Simulation summary

formula	theory	remark	harmonic free energy of adsorption at 10 Pa (200 °C) [eV]	harmonic free energy of adsorption at 10 Pa (300 °C) [eV]	harmonic free energy of adsorption at 10 Pa (400 °C) [eV]
CO adsorbate on Ru(10-15)	RPBE//rev-vdW-DF2	the same calculation in rev-vdW-DF2 missed its lab check on binding energies	-0.21	0.04	0.29